Simulation summary

Within optB88-vdW, the (112̄0) face of VW₂CN₂ (space group P6̄m2) (4.3 Å film) is found to have a workfunction of 4.2 eV.
The (001) surface of Ag4SnSe5 (space group I4/m) (8.2 Å film) was studied in DFT (r2SCAN), where its workfunction equals 5.1 eV.
The (100) surface of CdSnZn2Te4 (space group C2/m) (6.8 Å film) was studied in hybrid DFT (HSE06), where its workfunction equals 4.8 eV.
Within DFT (PBEsol), the (100) face of SrPdSb (space group I4₁md) (4.5 Å film) is found to have a workfunction of 3.1 eV.
The (110) face of La₂BiTe (space group I4₁/amd) (9.2 Å film) was studied in WC, where its workfunction equals 3.3 eV.
The (010) face of Ti₃VO₈ (space group Immm) (9.7 Å film) was studied in DFT (PBEsol), where its workfunction equals 5.9 eV.
Within DFT (r2SCAN), the (100) face of LaPd₄Sn₂ (space group P4₂/mnm) (8.0 Å film) is found to have a workfunction of 3.8 eV.
The (010) surface of Ag5SnSe6 (space group C2/m) (17.3 Å film) was studied in DFT (PBEsol), where its workfunction equals 4.9 eV.